Simulation summary

optB88-vdW//rev-vdW-DF2 gives Pt(CO)* on Si-terminated PtSi(011) (setting with b < a < c) (remark: the same calculation in rev-vdW-DF2 missed its lab check) a formation energy (against Pt(s), CH4(g), H2O(g) and H2(g)) of 1.12 eV.